1. CdI2-type PtSe2, freestanding sheet, layer count 2: PBE+D3(BJ) electron affinity (EA) 4.56 eV
2. W2B (No. 140), ε_biaxial = -2%, strain plane (001): GGA-PBE electronic density of states near the Fermi level (within about 0.4 eV) 0.535 states/eV per atom
3. Mg2CdZnO4 (No. 25): r²SCAN lattice constant a 3.068 angstrom, b lattice parameter 4.378 angstrom, cell length c 6.225 angstrom
4. (110) GeSiO4 surface (No. 109), 6.5 Å thick: PBE0 electron affinity (EA) 4.54 eV